Computed values

crystal	space group	system	theory	remark	result
TiNbWN3	P3m1	neutral Nb-on-W antisite defect (Nb_W), 24-atom cell	DFT-HSE06	-	average DOS within approximately ±0.4 eV of the Fermi level 0.203 states/eV per atom
BaNiGa2	Cmcm	Ag replacing Ni (Ag_Ni), 1 in 8	DFT-r2SCAN	-	average DOS within approximately ±0.4 eV of the Fermi level 0.528 states/eV per atom
PtBiSe	P213	Sb substituting for Bi, 1 in 8	r2SCAN+SOC	-	average DOS within approximately ±0.4 eV of the Fermi level 0.431 states/eV per atom
Nb9Mo7	Pm-3m	W replacing Nb (W_Nb) (next to 8 Nb), 1 in 18	DFT-HSE06	-	average DOS within approximately ±0.4 eV of the Fermi level 0.586 states/eV per atom
WTiMo2Se8	Cm	N replacing Se (N_Se) (site 4 of 8), 1 in 16	r2SCAN+D3(BJ)	doubtful: the cells may differ in a second way, such as a distortion that only some of them made, so their differences needn't come from the stated change	average DOS within approximately ±0.4 eV of the Fermi level 0.267 states/eV per atom
Nb2Se3	-	Ta replacing Nb (Ta_Nb) (site 1 of 2) in a sheet, 1 in 14	HISS	doubtful: the cells may differ in a second way, such as a distortion that only some of them made, so their differences needn't come from the stated change	average DOS within approximately ±0.4 eV of the Fermi level 0.221 states/eV per atom
La3Pt2Ge4	C2/m	Lu substituting for La (site 2 of 2), 16.7% Lu	DFT-r2SCAN	-	average DOS within approximately ±0.4 eV of the Fermi level 0.456 states/eV per atom
Cu11Sb3	Pm	neutral Sb-on-Cu antisite defect (Sb_Cu) (site 1 of 11), 28-atom cell	DFT-PBEsol	-	average DOS within approximately ±0.4 eV of the Fermi level 0.247 states/eV per atom
Y3NbRu4	P4/mmm	neutral Ru vacancy (V_Ru) (9-fold site), 32-atom cell	DFT-r2SCAN	-	average DOS within approximately ±0.4 eV of the Fermi level 0.571 states/eV per atom
A15 Nb3Ge	-	-	DFT (LDA)	-	average DOS within approximately ±0.4 eV of the Fermi level 1.142 states/eV per atom
UCu5	F-43m	neutral U vacancy (V_U), 24-atom cell	DFT-r2SCAN	-	average DOS within approximately ±0.4 eV of the Fermi level 0.622 states/eV per atom; spin polarisation near the Fermi level 30.20 %; highest spin moment of any atom 2.108 μB
pyrochlore iridate Y2Ir2O7	-	-	DFT-r2SCAN	-	average DOS within approximately ±0.4 eV of the Fermi level 0.416 states/eV per atom; arithmetic mean of the Voigt and Reuss shear moduli 82.96 GPa; polycrystalline Young's modulus (Hill) 220.9 GPa; elastic stiffness c11 342.6 GPa; elastic stiffness c12 156.3 GPa; elastic stiffness c44 76.78 GPa
MnPtCu2	I-4m2	Pd substituting for Cu (site 1 of 2), 1 in 16	DFT-PBEsol	-	average DOS within approximately ±0.4 eV of the Fermi level 0.283 states/eV per atom; total magnetization of the cell 0.045 μB; highest spin moment of any atom 3.618 μB
B2 TiRu	-	-	DFT-r2SCAN	-	average DOS within approximately ±0.4 eV of the Fermi level 0.244 states/eV per atom
Mo6CoPt	P4/mmm	neutral Mo-on-Co antisite defect (Mo_Co), 32-atom cell	DFT-r2SCAN	-	average DOS within approximately ±0.4 eV of the Fermi level 0.874 states/eV per atom; spin polarisation near the Fermi level -9.45 %; total magnetization of the cell 4.162 μB; highest spin moment of any atom 1.433 μB
Ir4Co	I4/m	-	DFT-PBEsol	-	average DOS within approximately ±0.4 eV of the Fermi level 1.130 states/eV per atom; spin polarisation near the Fermi level -1.61 %; highest spin moment of any atom 1.132 μB
hexagonal TiB2	-	Sr replacing Ti (Sr_Ti), 1 in 8	DFT (LDA)	-	average DOS within approximately ±0.4 eV of the Fermi level 0.193 states/eV per atom
HfV5	P2/m	-	DFT-r2SCAN	-	average DOS within approximately ±0.4 eV of the Fermi level 1.535 states/eV per atom
TiCu3Te3Se	R3m	I replacing Te (I_Te), 1 in 12	DFT (LDA)	-	average DOS within approximately ±0.4 eV of the Fermi level 0.592 states/eV per atom
Ir4Cu	I4/m	Ag substituting for Ir, 6.25% Ag	HSEsol	doubtful: the k-mesh, or the interpolation on it, may be too coarse	average DOS within approximately ±0.4 eV of the Fermi level 0.567 states/eV per atom
Co3Si	Fm-3m	neutral Si vacancy (V_Si), 32-atom cell	DFT-HSE06	doubtful: the cells may be in different spin or electronic states, so their differences needn't come from the stated change	average DOS within approximately ±0.4 eV of the Fermi level 0.311 states/eV per atom; spin polarisation near the Fermi level -32.38 %; total magnetization of the cell 41.97 μB; highest spin moment of any atom 2.342 μB
CaPdIn	P31m	neutral N interstitial (N_i), 27-atom cell	DFT-HSE06	-	average DOS within approximately ±0.4 eV of the Fermi level 0.366 states/eV per atom
Cu10Al3ZnGa2	Amm2	-	EV93	-	average DOS within approximately ±0.4 eV of the Fermi level 0.215 states/eV per atom
TaNbCAs	P-3m1	Ge replacing As (Ge_As), 1 in 8	DFT-HSE06	-	average DOS within approximately ±0.4 eV of the Fermi level 0.261 states/eV per atom
VCl2I	Amm2	Hf substituting for V, 1 in 8	r2SCAN+rVV10	doubtful: the average over energy may be far from the value at the Fermi level itself, and can even change the other way	average DOS within approximately ±0.4 eV of the Fermi level 0.332 states/eV per atom
V12Al3Sn	Pmmm	neutral vanadium vacancy (Vac_V) (site 1 of 5), 32-atom cell	DFT-HSE06	-	average DOS within approximately ±0.4 eV of the Fermi level 0.805 states/eV per atom
Co3CuAl4	P4/mmm	-	DFT-r2SCAN	-	average DOS within approximately ±0.4 eV of the Fermi level 0.380 states/eV per atom
Zr4AuSnC2	P-6m2	-	r2SCAN+SOC	-	average DOS within approximately ±0.4 eV of the Fermi level 0.487 states/eV per atom
L21 TiPd2Al	-	Sc replacing Ti (Sc_Ti), 1 in 8	r2SCAN+D3(BJ)-ATM+SOC	-	average DOS within approximately ±0.4 eV of the Fermi level 0.654 states/eV per atom
Nb3V8Al	P3m1	W substituting for V (site 2 of 4), 1 in 24	HSE12s	-	average DOS within approximately ±0.4 eV of the Fermi level 0.857 states/eV per atom
Ge2Si3C5	P1	Ga substituting for Ge (next to 1 C), 1 in 8	DFT-HSE06	-	average DOS within approximately ±0.4 eV of the Fermi level 0.073 states/eV per atom
W	Im-3m	Y substituting for W, 1 in 32	DFT-r2SCAN	-	average DOS within approximately ±0.4 eV of the Fermi level 0.399 states/eV per atom